DFT results

optPBE-vdW run on AsP3 (space group #160), selenium incorporated on the arsenic sublattice (Se_{As}), 1 in 16 (remark: doubtful: it includes the strain energy of another functional's geometry) finished: substitution energy = 0.8 eV
GGA-PBEsol run on Ti3MoSi4 (space group Cmc21) finished: density of states within about 0.4 eV of the Fermi level = 0.589 states/eV per atom
GGA-PBEsol run on Mg4Rh2SnGe (magnesium rhodium tin germanide) (space group #187) finished: volume = 18 Å³ per atom
MACE-MPA-0 (machine-learned potential) run on Cr3W3B8 (chromium tungsten boride) (space group #2) finished: transverse speed of sound in a polycrystal = 4.112 km/s, elastic Debye temperature = 654.9 K
HSE run on Ni2ZnAl2 intermetallic (space group #164) finished: density of states within about 0.4 eV of the Fermi level = 0.325 states/eV per atom
r²SCAN run on Cu3NiTe4 (copper nickel telluride) (space group #215), iodine incorporated on the tellurium sublattice (I_{Te}), 1 in 16 (remark: doubtful: it includes the strain energy of another functional's geometry) finished: substitution energy = -0.1 eV
GGA-PBEsol run on CaSnZnCdO4 (space group #6) finished: mean electron effective mass = 0.40 electron masses
MGGAC run on AgH3NBr (space group #11) finished: computed widest gap near the Fermi level = 3.070 eV, computed gap between filled and empty levels = 3.070 eV
SCAN run on LuScInF7 (lutetium scandium indium fluoride) (space group #71) finished: computed band gap = 4.4 eV
r²SCAN run on Cd2SSe (space group #25), chlorine incorporated on the sulfur sublattice (Cl_{S}) (site 2 of 2), 1 in 6 finished: substitution energy = 0.7 eV
HSE12s run on Zr3ScCo8Al4 intermetallic (space group #221) finished: computed band gap = 0.0 eV
GGA-PBEsol run on Fe2Pd8Sb (iron palladium antimonide) (space group #12) finished: lowest optical phonon at the zone centre (negative if imaginary) = 78.18 cm⁻¹